Calculated properties

amorphous indium gallium zinc oxide with an atomic ratio of In:Ga:Zn = 1:3:2, O atom (neighbours Ga at 1.83 Å (which has 4 O), Zn at 1.97 Å (4 O), In at 2.10 Å (4 O); 3.11 Å from the defect) at an O vacancy holding one H (charge 0; as H on metal; the missing O was bonded to 1 In and 2 Ga; nearest metals Ga at 1.8 Å, Ga at 2.0 Å, In at 2.4 Å, Zn at 3.3 Å and In at 3.6 Å)
functional: LAK on r2SCAN geometries
remark: not checked against measurements; a learned potential made the glass; this form is never the stable one in HSE06
isotropic ¹⁷O hyperfine coupling: -70.8 MHz
principal ¹⁷O hyperfine value (smallest in size): -59.0 MHz
principal ¹⁷O hyperfine value (middle in size): -59.2 MHz
principal ¹⁷O hyperfine value (largest in size): -94.2 MHz

otherwise H-covered InN(0001), reaction Ga(CH3)3(g) + NH2* → NH(Ga(CH3)2)* + CH4(g) (exchange with a surface group; the two bonds swap partners) at a surface In atom, H on three top atoms in four, a neighbouring In bears H, 1.30 nm² cell
functional: RPBE//r2SCAN+rVV10
remark: not checked against measurements; other bonds change too; the surface rearranged as it relaxed
reaction energy (from the separated reactants to the separated products): -0.07 eV
reaction energy (from the separated reactants to the adsorbed products, before desorption): -0.02 eV
desorption energy of the gaseous product: -0.06 eV

substitutional nitrogen (N_O) near the interface in an amorphous HfO2-on-InGa3Zn2O8 stack, both layers amorphous, d = 5.5 Å from interface 1 into a-HfO2, local coordination 4 × Hf
functional: HSE06
remark: one site in one model; this method missed its lab check
isotropic N-14 hyperfine coupling of the atom with the most spin (charge state +4): 34.0 MHz

amorphous InGaZnO4, In atom (neighbours O at 2.11, 2.14, 2.23, 2.24, 2.28 and 2.35 Å; nearest metal Ga at 3.03 Å; 5.74 Å from the defect) at an O vacancy with one H 2.5 Å away (charge 0; as H on metal; the missing O was bonded to 2 In and 2 Zn; the metals nearest to the vacant site are In at 2.3 Å, Zn at 2.4 Å, Zn at 2.4 Å, In at 2.8 Å and Zn at 2.9 Å)
functional: r2SCAN
remark: a learned potential made the glass; it may ionize in a larger cell; this form is never the stable one in HSE06
net s spin on the atom (in its PAW sphere): 0.008 electrons
net p spin on the atom (in its PAW sphere): 0.002 electrons
net d spin on the atom (in its PAW sphere): 0.001 electrons

a-Ti72C18N10, quenched from the melt
functional: PBEsol
remark: a learned potential made the glass
density of states at the Fermi level: 0.90 states/(eV atom)

hydroxylated monoclinic HfO2(001), with 7.6 bridging OH per nm², band of the antisymmetric Mo-O stretch of O bonded to two Hf and Mo (mixed with the skeletal bend at Hf bonded to seven O; skeletal bend at Mo bonded to five O; the higher in wavenumber of 2 such; one mode per cell) at the reacting site after the step O-H* + O-MoO2Cl* → (O)2MoO2* + HCl (earlier: MoO2Cl2 binds at O-H and loses Cl as HCl), 1.1 nm² cell
functional: r2SCAN+rVV10
remark: the product may have lower forms; less sure, as it couples to atoms that were held
share of the named motion in the band: 38 %

antiferroelectric PbZrO3, Co interstitial
functional: r2SCAN with HSE06 band edges
remark: a lower state may be missing; less sure for a partly filled d or f shell; a charge may not be stable; the host's gap is unsure
transition level above valence band (+4/+3): 0.53 eV
transition level below conduction band (+4/+3): 3.33 eV
transition level above valence band (+1/0): 3.02 eV
transition level below conduction band (+1/0): 0.83 eV
transition level above valence band (0/-1): 3.21 eV
transition level below conduction band (0/-1): 0.64 eV

gaseous MgCp(OSiMe3), name: (cyclopentadienyl)(trimethylsiloxo)magnesium
functional: ωB97X-D3(BJ)
Hirshfeld charge on the Mg atom: 0.63 e
Hirshfeld charge on the cyclopentadienyl ligand: -0.19 e
Hirshfeld charge on the trimethylsiloxo ligand: -0.45 e

amorphous indium gallium zinc oxide with an atomic ratio of In:Ga:Zn = 3:2:1, O atom (bonded to 3 Ga; 3.56 Å from the defect) at an O vacancy (charge 0; the missing O was bonded to 3 In; nearest metals In at 1.7 Å, In at 2.0 Å, In at 2.3 Å, Ga at 3.0 Å and Ga at 3.5 Å)
functional: r2SCAN
remark: such values missed their lab check; a learned potential made the glass
quadrupole coupling C_Q of ¹⁷O: 5.49 MHz
field-gradient asymmetry η: 0.39

water-induced Ge–Ge bond scission in the Ge(OH)F2-GeH3 cluster model of germanium in aqueous solution, model with 3 extra explicit waters, reacting associatively in pure water
functional: r2SCAN-D4/SMD//B3LYP-D4
remark: this method missed its lab check
Gibbs energy of the reactant complex relative to the separated reactants (25 °C): 16.8 kJ/mol
Gibbs energy of the first transition state relative to the separated reactants (Ge-O forms and H transfer, 25 °C): 44.9 kJ/mol
Gibbs energy of the first intermediate relative to the separated reactants (adduct, 25 °C): 17.1 kJ/mol
Gibbs energy of the second transition state relative to the separated reactants (Ge-Ge breaks, 25 °C): 162.0 kJ/mol
Gibbs energy of the second intermediate relative to the separated reactants (with the bond broken and a new group on the center, 25 °C): 154.8 kJ/mol
Gibbs energy of the product complex relative to the separated reactants (25 °C): 16.0 kJ/mol

β-Si3N4(0001) surface terminated with 6.0 NH2 and 6.0 NH per nm², band of the antisymmetric N-H stretch of hydrogen-bonded NH2 bonded to Hf and Si (mixed with the N-H stretch of weakly hydrogen-bonded NH2 bonded to Hf and Si; one mode per cell) at the reacting site after the step N-H* + HfI4 → N-HfI3* + HI, slab model with a cell area of 1.5 nm²
functional: PBEsol
remark: not checked against measurements; the product may have lower forms; rough, from few k-points
infrared intensity (per cell, summed over both in-plane directions): 220 km/mol

monoclinic ZrO2, Tc atom occupying a Zr lattice site, charge 0, spin 3/2, about C1 symmetry, nucleus: O with 3 Zr at 2.08 to 2.16 Å, 2.77 Å from the atom with the most spin
functional: r2SCAN on HSE06 geometries
quadrupole coupling eQVzz/h of ¹⁷O: 1.59 MHz
net spin on the atom (in its Voronoi cell): 0.034 electrons

polar orthorhombic (Pca21) Hf0.5Zr0.5O2 with Ba on 6.25% of the cation sites and compensating vacancies on 3.12% of the O sites, (111) film at 0% biaxial strain, one quasi-random Hf15Zr15Ba2O62 cell, uniform polarization reversal with oxygen crossing the cation planes, through Pbcm
functional: HSE06 on r2SCAN+rVV10 geometries
theoretical band gap (at the transition state): 5.10 eV

second transition state in the aqueous cleavage of the Sc-O bond of Sc(OH)2(H2O)-OSi(OH)3 (a cluster model of a silicate of Sc) by F⁻, 3 further explicit waters, etchant at 1 mol/L, a path on which the metal first binds the new group; at this point: 2 H transfers
functional: ωB97M-V/SMD//B3LYP-D4
Sc-O Wiberg bond order (bond to the leaving group): 0.28
intrinsic atomic orbital charge on the central Sc: 1.36 e
intrinsic atomic orbital charge on the leaving O: -0.92 e

cubic C (Fd-3m), Al–Be defect pair (Al_C–Be_C), charge +1, spin 1, about C3v symmetry, nucleus: C with 4 C at 1.52 to 1.55 Å, 1.52 Å from the atom with the most spin, mean of 6 alike
functional: PBEsol on HSE06 geometries
isotropic ¹³C hyperfine coupling a: -1.64 MHz
axial ¹³C hyperfine coupling b (A∥ = a + 2b): 1.61 MHz
net spin on the atom (in its Voronoi cell): 0.022 electrons

amorphous indium gallium zinc oxide with an atomic ratio of In:Ga:Zn = 1:1:2, O atom (neighbours Ga at 1.82 Å (which has 4 O), Zn at 1.93 Å (4 O), Ga at 1.93 Å (4 O); 2.91 Å from the defect) at an O vacancy (charge 0; the missing O was bonded to 2 In and 1 Ga; nearest metals Ga at 1.5 Å, In at 1.7 Å, In at 2.2 Å, Ga at 3.3 Å and Ga at 3.5 Å), 1 eV smearing, energy calibration from the experimental ZnO peak position
functional: r2SCAN with half a core hole
remark: such values missed their lab check; a learned potential made the glass
onset of the O K-edge absorption (where the cross-section reaches 0.25 Mb): 532.20 eV
centroid of the O K-edge absorption (over 528 to 548 eV): 539.14 eV
peak energy of the O K-edge absorption (1st of 2 peaks): 536.6 eV
peak energy of the O K-edge absorption (2nd of 2 peaks): 541.8 eV